Calculated properties

compound  symmetry  case  theory  remark  result
Na6 P2 Sb1 Se7  Cm  close pair  DFT-PBEsol  -  pair binding energy (negative = bound) -0.990 eV
Y2ScAlO6  P21/c  (010) surface, 8.3 Å film  WC  -  CBM depth below vacuum 2.30 eV
Pb3S2Se  Immm  (100) surface, 8.4 Å film  SevenNet-0 (machine-learned potential)  -  surface formation energy 0.22 J/m²
Cr1 Cu8  I4/mmm  -  DFT (r2SCAN)  -  V/N 11.9 Å3/atom
Au2 Pd1  R-3m  -  EAM (force field)  -  V/N 16.3 Å3/atom
Ag1 Al1 Y1 (10-10)  P-62m  12.4 Å film  hybrid DFT (HSE06)  -  density of states within about 0.2 eV of the Fermi energy 0.556 states/eV per atom
Hf3Zr2S8Te2  P-3m1  Cl substituting for S (site 1 of 4), 1 in 32  DFT (r2SCAN)  -  density of states within about 0.4 eV of the Fermi energy 0.229 states/eV per atom
CaCd2  P63/mmc  (10-10) surface, 10.3 Å film  DFT-PBEsol  -  density of states within about 0.2 eV of the Fermi energy 0.630 states/eV per atom
Co3 Ni1 Ti2  R-3m  Sc<sub>Ti</sub> defect, 1 in 8  SevenNet-l3i5 (machine-learned potential)  -  substitution energy E<sub>sub</sub> -0.09 eV
As1 F5 K2 O1  I4mm  -  DFT (r2SCAN)  doubtful  directionally averaged hole effective mass (harmonic mean) 3.668 m_e
Co1 Fe1 Pt2  I4/mmm  -  DFT (LDA)  -  density of states within about 0.2 eV of the Fermi energy 0.887 states/eV per atom; mean Fermi velocity ⟨v<sub>F</sub>⟩ 3.393 10⁵ m/s; DOS spin polarization near E<sub>F</sub> -43.68 %; maximum atom-resolved spin moment 2.821 μB
Mo3Ir  Pm-3n  Cu substituting for Ir, 1 in 8  DFT (r2SCAN)  -  a-axis lattice constant 4.957 Å; mean dopant-site bond length (CN = 12) 2.730 Å; relative change in volume per atom -0.576 %
akimotoite (magnesium metasilicate)  R-3  W<sub>Mg</sub> defect, 1 in 14  DFT (r2SCAN)  doubtful: the run may have ended in a false, metastable or unconverged electronic or spin state  substitution energy E<sub>sub</sub> 8.56 eV
platinum(IV) sulfide (PtS<sub>2</sub>)  P6<sub>3</sub>mc  2D slab, 4 layers  sX-LDA  -  optical absorption of the free-standing film at λ = 589 nm 19.00 %; optical absorption of the free-standing film at λ = 193 nm 14.58 %
calcium molybdate (CaMoO<sub>4</sub>)  I4<sub>1</sub>/amd  neutral V<sub>Ca</sub> defect, 48-atom cell, from the pure elements  r2SCAN+rVV10  -  ΔE<sub>f</sub> 12.75 eV
Al1 Ga1 In4 Sb6  C2  Sn<sub>In</sub> defect (site 1 of 4), 12.5% Sn  hybrid DFT (HSE06)  -  density of states within about 0.4 eV of the Fermi energy 0.354 states/eV per atom
In1 Li1 Mg2 Se4  Ama2  -  DFT (r2SCAN)  -  density 3.854 g cm⁻³; average nearest-neighbour interatomic distance 2.534 Å; a-axis lattice constant 8.381 Å; lattice parameter b 8.381 Å; length of lattice vector c 11.93 Å; mean Li–neighbor distance (4 nearest neighbors) 2.545 Å
Ba5 Ca1 (10-10)  P-62m  19.1 Å film  hybrid DFT (HSE06)  doubtful: the cells may differ in a second way, such as a distortion that only some of them made, so their differences needn't come from the stated change  density of states within about 0.2 eV of the Fermi energy 1.294 states/eV per atom
Ca1 Sr1 Te4 (100)  P4/nbm  10.3 Å film  N12  -  ionization potential (IP) 4.49 eV
Ag2 Cr1 O16 Sc2 W3  P-4m2  -  DFT (r2SCAN)  -  heat of formation -2.21 eV atom⁻¹
Bi1 Cl1 F2 (001)  Cmcm  10.8 Å film  DFT (r2SCAN)  -  surface formation energy 0.34 J/m²
MgRu2Al3  -  (110) film, about 9 Å thick (on the ordered crystal's own axes), with In for the outermost Al  hybrid DFT (HSE06)  -  computed E<sub>g</sub> 0.00 eV
HfTa2Nb2C5  C2/m  (001) surface, 10.0 Å film  DFT-PBEsol  -  density of states within about 0.2 eV of the Fermi energy 0.373 states/eV per atom
Nb1 Rh1 (010)  P2<sub>1</sub>/m  11.4 Å film  DFT-PBEsol  -  density of states within about 0.2 eV of the Fermi energy 1.050 states/eV per atom
BaSbAsO6  P312  (11-20) surface, 10.3 Å film  DFT (LDA)  -  CBM depth below vacuum 4.43 eV
Os1 Si3 Th1 (100)  I4mm  10.5 Å film  DFT (r2SCAN)  -  density of states within about 0.2 eV of the Fermi energy 0.374 states/eV per atom
Al1 Ca1 Ga1 Zn2  Imm2  -  DFT (r2SCAN)  -  a-axis lattice constant 4.107 Å; lattice parameter b 4.114 Å; length of lattice vector c 11.15 Å; density 4.716 g cm⁻³; average nearest-neighbour interatomic distance 2.644 Å; shortest interatomic distance 2.465 Å
Nb2 Pt1 Se6  C2/m  -  r2SCAN+D3(BJ)  -  average interlayer distance d 6.183 Å
Au6 In1 Sn3  Cmc2<sub>1</sub>  -  HSEsol  -  density of states within about 0.4 eV of the Fermi energy 0.312 states/eV per atom
In1 O1 Sr3  Pm-3m  Sn<sub>In</sub> defect, 1 in 7  DFT (r2SCAN)  doubtful: the average over energy may be far from the value at the Fermi level itself, and can even change the other way  density of states within about 0.4 eV of the Fermi energy 0.582 states/eV per atom
Ti<sub>2</sub>GaC MAX phase  P6<sub>3</sub>/mmc  Ge<sub>C</sub> defect, 1 in 8  HSE12  -  density of states within about 0.4 eV of the Fermi energy 0.256 states/eV per atom
Co2 Fe4 Mn3 Ni1 (110)  Pmmm  8.0 Å film  vdW-DF2  doubtful  density of states within about 0.2 eV of the Fermi energy 1.463 states/eV per atom; DOS spin polarization near E<sub>F</sub> -8.13 %; maximum atom-resolved spin moment 2.344 μB